Calculated properties

Compound & Space group & Functional & Result \\
\hline
monoclinic thallium gold sulfide (TlAuS2) & P21/c, no. 14 & r2SCAN+rVV10 & modulus of rigidity (G) 12 GPa; Young's modulus 32 GPa \\
tetragonal Sc2Bi intermetallic & P4/nmm, no. 129 & r2SCAN & modulus of rigidity (G) 40 GPa; Young's modulus 101 GPa \\
hexagonal yttrium gold germanide (YAuGe) & P-6m2, no. 187 & r2SCAN & modulus of rigidity (G) 57 GPa; Young's modulus 144 GPa \\
rhombohedral lithium magnesium oxide (Li6Mg4O7) & R-3m, no. 166 & r2SCAN & modulus of rigidity (G) 97 GPa; Young's modulus 230 GPa \\
L12 TiZn3 & Pm-3m & PBE & modulus of rigidity (G) 34 GPa; Young's modulus 92 GPa \\
Zr2BS & R-3m & r2SCAN & modulus of rigidity (G) 102 GPa; Young's modulus 248 GPa \\
Tm2Ag5In & R-3m & PBE & modulus of rigidity (G) 13.3 GPa; Young's modulus 38 GPa \\
rhombohedral holmium zirconium sulfide (HoZrS2) & R-3m, no. 166 & PBE & modulus of rigidity (G) 50 GPa; Young's modulus 132 GPa \\
OsBe & Pm-3m & PBE & modulus of rigidity (G) 131 GPa; Young's modulus 337 GPa \\
orthorhombic LuScNi2Sn intermetallic & Pmmn, no. 59 & r2SCAN & modulus of rigidity (G) 36 GPa; Young's modulus 98 GPa \\
hexagonal calcium copper phosphide (CaCuP) & P63/mmc, no. 194 & r2SCAN+rVV10 & modulus of rigidity (G) 59 GPa; Young's modulus 144 GPa \\
L12 CrNi3 & Pm-3m, no. 221 & r2SCAN & modulus of rigidity (G) 92 GPa; Young's modulus 238 GPa \\
TlNi2Se2 & I4/mmm & r2SCAN & modulus of rigidity (G) 20 GPa; Young's modulus 53 GPa \\
B19 WIr & Pmma & r2SCAN & modulus of rigidity (G) 195 GPa; Young's modulus 496 GPa \\
triclinic LiAgB2O4 & P-1, no. 2 & r2SCAN+rVV10 & modulus of rigidity (G) 26 GPa; Young's modulus 70 GPa \\
hexagonal yttrium copper germanide (YCuGe) & P63/mmc, no. 194 & r2SCAN & modulus of rigidity (G) 57 GPa; Young's modulus 142 GPa \\
triclinic Fe4B6O13 & P1, no. 1 & r2SCAN+U & modulus of rigidity (G) 36 GPa; Young's modulus 94 GPa \\
cubic potassium molybdenum oxide (KMoO3) & Pm-3m, no. 221 & PBE & modulus of rigidity (G) 118 GPa; Young's modulus 293 GPa \\
tetragonal barium ruthenium zinc antimonide (BaRuZnSb2) & P4/nmm, no. 129 & r2SCAN & modulus of rigidity (G) 18 GPa; Young's modulus 49 GPa \\
Ni2Pt3O8 & R-3m & r2SCAN & modulus of rigidity (G) 55 GPa; Young's modulus 140 GPa \\
hexagonal Lu3Ni2CuAl3 intermetallic & P-62m, no. 189 & r2SCAN & modulus of rigidity (G) 47 GPa; Young's modulus 122 GPa \\
cubic ScCo2In intermetallic & Fm-3m, no. 225 & r2SCAN & modulus of rigidity (G) 75 GPa; Young's modulus 181 GPa \\
Ti2TlCBi2 & P63/mmc & r2SCAN & modulus of rigidity (G) 17.4 GPa; Young's modulus 47.9 GPa \\
FeBeSi & I4mm & r2SCAN & modulus of rigidity (G) 190 GPa \\
tetragonal rubidium sodium lithium oxide (Rb2NaLiO2) & P4/nmm, no. 129 & r2SCAN & modulus of rigidity (G) 18 GPa; Young's modulus 45 GPa \\
hexagonal scandium zirconium tantalum boride (ScZrTaB6) & P6mm, no. 183 & r2SCAN & modulus of rigidity (G) 233 GPa; Young's modulus 532 GPa \\
cubic ruthenium zirconium silicide (Ru2ZrSi) & Fm-3m, no. 225 & r2SCAN+rVV10 & modulus of rigidity (G) 116 GPa; Young's modulus 300 GPa \\
orthorhombic EuGa2 intermetallic & Imma, no. 74 & r2SCAN & modulus of rigidity (G) 36 GPa; Young's modulus 90 GPa \\
HgWO4 & C2/c & r2SCAN & modulus of rigidity (G) 36 GPa; Young's modulus 94 GPa \\
rhombohedral cerium scandium boride (Ce2ScB4) & R-3m, no. 166 & PBE & modulus of rigidity (G) 43 GPa; Young's modulus 110 GPa \\
cubic NaAg2 intermetallic & Fd-3m, no. 227 & r2SCAN & modulus of rigidity (G) 22 GPa; Young's modulus 59 GPa \\
trigonal sodium nickel cobalt oxide (NaNi3CoO8) & P-3m1, no. 164 & r2SCAN+rVV10 & modulus of rigidity (G) 53 GPa; Young's modulus 133 GPa \\